Simulation summary

crystal; symmetry; method; mean atomic volume [Å3/atom]
orthorhombic H2INaS; Pmma, no. 51; r2SCAN+SOC; 24.3